First-principles data

O-vacancy defect in a-In-Ga-Zn-O of metal composition In:Ga:Zn = 2:1:2 (atomic), 161-atom supercell, sample 3
functional: DD-PBE0 + transition-state theory with r2SCAN prefactors
remark: a learned potential made the glass; not checked against measurements
log10 D (cm²/s) at 100 °C, EF at the CBM, with trapping in charge state 0: -23.4
log10 D (cm²/s) at 200 °C, EF at the CBM, with trapping in charge state 0: -18.5
log10 D (cm²/s) at 300 °C, EF at the CBM, with trapping in charge state 0: -15.2
log10 D (cm²/s) at 400 °C, EF at the CBM, with trapping in charge state 0: -13.0